First-principles data

When a complex of a Ti-for-Hf substitution and an O self-interstitial in ferroelectric orthorhombic hafnia (charge +1, spin 1/2, about C1 symmetry, nucleus: O with 1 O at 1.31 Å, 1 Ti at 2.16 Å and 1 Hf at 2.22 Å, part of the defect and with the most spin) is calculated with r2SCAN on HSE06 geometries (remark: this charge is never the stable one; the electron may be partly the host's own; in a test radical the isotropic part was over 25% off the all-electron value), the ¹⁷O A_iso is -62.2 MHz and the anisotropic part b of the ¹⁷O hyperfine interaction (A∥ = a_iso + 2b) is -82.7 MHz.
When an Ir-for-Al substitution in sapphire (aluminum oxide) (charge +3, spin 3/2, about C3 symmetry, nucleus: O with 4 Al at 1.84 to 2.03 Å, 3.49 Å from the atom with the most spin, mean of 3 alike) is calculated with HSE06, the ¹⁷O A_iso is -1.39 MHz, the anisotropic part b of the ¹⁷O hyperfine interaction (A∥ = a_iso + 2b) is -1.43 MHz, the ¹⁷O nuclear quadrupole coupling e²Qq/h is 2.07 MHz, the EFG asymmetry parameter η is 0.60, the ∫(ρ↑ − ρ↓) dV over the atom's Voronoi cell is 0.020 electrons and the spin-up minus spin-down s occupation in the atom's PAW sphere is 0.001 electrons.
When Ir on Zr's site in monoclinic ZrO2 (P21/c) (charge +3, spin 2, about C1 symmetry, nucleus: O with 1 Ir at 1.92 Å and 2 Zr at 2.15 to 2.16 Å, 1.92 Å from the atom with the most spin) is calculated with DD-PBE0 on HSE06 geometries, the ¹⁷O A_iso is -2.92 MHz, the anisotropic part b of the ¹⁷O hyperfine interaction (A∥ = a_iso + 2b) is -4.93 MHz, the ¹⁷O nuclear quadrupole coupling e²Qq/h is -4.96 MHz and the ∫(ρ↑ − ρ↓) dV over the atom's Voronoi cell is 0.148 electrons.
When a complex of a Si-for-Ga substitution and a Ti-for-Ga substitution in beta-gallium(III) oxide (charge +1, spin 1/2, on the Ga site with 4 O at a mean 1.84 Å and the Ga site with 6 O at a mean 2.00 Å, about Cs symmetry, nucleus: O with 2 Ga at 1.85 Å and 1 Ti at 1.96 Å, 1.96 Å from the atom with the most spin) is calculated with r2SCAN on HSE06 geometries (remark: in a test radical the isotropic part was over 25% off the all-electron value), the ¹⁷O A_iso is 5.50 MHz and the anisotropic part b of the ¹⁷O hyperfine interaction (A∥ = a_iso + 2b) is 0.56 MHz.